DFT results

We ran r2SCAN on SrMgSn (P-62m) and found that its interband ε2 (3 eV) is 14 and its interband ε2 (5 eV) is 4.0.

When hexagonal Ti₄Ga₃ (P6/mmm) is calculated with r2SCAN, the interband ε2 (0.5 eV) is 52, the interband ε2 (0.75 eV) is 74, the interband ε2 (1 eV) is 42, the interband ε2 (1.25 eV) is 31, the interband ε2 (1.5 eV) is 25 and the interband ε2 (2 eV) is 20.

When tetragonal La₂Cu₂AsO₂Te (P4mm) is calculated with r2SCAN, the interband ε2 (0.5 eV) is 19, the interband ε2 (0.75 eV) is 10, the interband ε2 (1 eV) is 3.9, the interband ε2 (1.25 eV) is 1.2, the interband ε2 (1.5 eV) is 0.83 and the interband ε2 (2 eV) is 0.77.

We ran r2SCAN on hexagonal PuAu₂Zn₃ (P6/mmm) and found that its interband ε2 (3 eV) is 8.4 and its interband ε2 (5 eV) is 7.8.

We ran r2SCAN on cubic CoRh₂Zn (Fm-3m) and found that its interband ε2 (3 eV) is 13 and its interband ε2 (5 eV) is 5.4.

We ran r2SCAN on tetragonal SmNi₂As₂ (P4/nmm) and found that its interband ε2 (3 eV) is 12 and its interband ε2 (5 eV) is 8.5.

We ran r2SCAN on cubic Mo₃PdPtN (P2₁3) and found that its interband ε2 (0.5 eV) is 135, its interband ε2 (0.75 eV) is 75, its interband ε2 (1 eV) is 69, its interband ε2 (1.25 eV) is 52, its interband ε2 (1.5 eV) is 51 and its interband ε2 (2 eV) is 43.

We ran r²SCAN+rVV10 on orthorhombic ZrBi₃ (Cmcm) and found that its interband ε2 (0.5 eV) is 53, its interband ε2 (0.75 eV) is 41, its interband ε2 (1 eV) is 41, its interband ε2 (1.25 eV) is 43, its interband ε2 (1.5 eV) is 32 and its interband ε2 (2 eV) is 30.

We ran r2SCAN on cubic LaCu₄Au (F-43m) and found that its interband ε2 (3 eV) is 13 and its interband ε2 (5 eV) is 9.1.

When tetragonal Ir₂InGa₂ (P4/mbm) is calculated with r2SCAN, the interband ε2 (3 eV) is 9.4 and the interband ε2 (5 eV) is 11.

When cubic YAu₂Sn (Fm-3m) is calculated with r2SCAN, the interband ε2 (3 eV) is 7.8 and the interband ε2 (5 eV) is 6.3.

When rhombohedral CaNpP₂ (R-3m) is calculated with r2SCAN, the interband ε2 (3 eV) is 9.6 and the interband ε2 (5 eV) is 5.6.

We ran r²SCAN+rVV10 on Au2Se (P4/nmm) and found that its interband ε2 (3 eV) is 12 and its interband ε2 (5 eV) is 10.

We ran r2SCAN on MgPd2Al5 (Immm) and found that its interband ε2 (0.5 eV) is 56, its interband ε2 (0.75 eV) is 53, its interband ε2 (1 eV) is 44, its interband ε2 (1.25 eV) is 37, its interband ε2 (1.5 eV) is 26 and its interband ε2 (2 eV) is 19.

When Sr2IrZn (Amm2) is calculated with r2SCAN, the interband ε2 (3 eV) is 9.0 and the interband ε2 (5 eV) is 3.0.

When tetragonal Ru₄AgGa₅ (P4/mmm) is calculated with r2SCAN, the interband ε2 (3 eV) is 11 and the interband ε2 (5 eV) is 8.1.

When orthorhombic Ca₃Ag₂Au₉ (Immm) is calculated with r2SCAN, the interband ε2 (0.5 eV) is 80, the interband ε2 (0.75 eV) is 70, the interband ε2 (1 eV) is 38, the interband ε2 (1.25 eV) is 26, the interband ε2 (1.5 eV) is 21 and the interband ε2 (2 eV) is 9.9.

When orthorhombic TiAlB₄ (Immm) is calculated with r2SCAN, the interband ε2 (0.5 eV) is 18, the interband ε2 (0.75 eV) is 15, the interband ε2 (1 eV) is 13, the interband ε2 (1.25 eV) is 17, the interband ε2 (1.5 eV) is 20 and the interband ε2 (2 eV) is 18.

When As (Cmce) is calculated with r²SCAN+rVV10, the interband ε2 (3 eV) is 21 and the interband ε2 (5 eV) is 14.

We ran r2SCAN on tetragonal Sc₄MgPd₃ (P4/mmm) and found that its interband ε2 (3 eV) is 7.1 and its interband ε2 (5 eV) is 12.

We ran r²SCAN+rVV10 on NbTe3 (P21/m) and found that its interband ε2 (3 eV) is 19 and its interband ε2 (5 eV) is 8.7.

When monoclinic BaAsN (C2/m) is calculated with r²SCAN+rVV10, the interband ε2 (3 eV) is 5.1 and the interband ε2 (5 eV) is 6.9.

We ran r²SCAN+rVV10 on La4As2Cl3 (P-3m1) and found that its interband ε2 (3 eV) is 3.8 and its interband ε2 (5 eV) is 3.6.

When trigonal Ti₃TaAl₂ (P-3m1) is calculated with r2SCAN, the interband ε2 (3 eV) is 18 and the interband ε2 (5 eV) is 7.2.